We ran r2SCAN on Mg3Ta4O12F2 (space group C2/c) and found that its formation energy from the elements is -3.23 eV per atom.